Simulation summary

Boltzmann equation in r2SCAN, with Bi's mass set to 121.8 predicts that cubic AcBi (Fm-3m) (temperature: 300, mass of: Bi, mass: 121.8) (remark: without scattering by electrons; metallic, and in good metals electrons carry most of the heat; the lattice part leaves out scattering by electrons, so may be too high) has a κL along c at 300 K (r2SCAN BTE, mass of one atomic species changed) of 10.18 W m-1 K-1.